{"compound": "Ge", "system": "Ni_Ge center, in its lowest form at each charge", "method": "r2SCAN", "remark": "the spin is unsure", "lowest eigenvalue of the elastic dipole tensor in charge state -1, with the Fermi level at the VBM (positive for lattice expansion) [eV]": -9.0, "second-largest principal value of the elastic dipole tensor Pij at q = -1 with the Fermi level at the valence band edge (positive sign for expansion) [eV]": -4.4, "maximum principal elastic dipole, charge -1, EF − E_VBM = 0 (positive for expansion) [eV]": 2.8}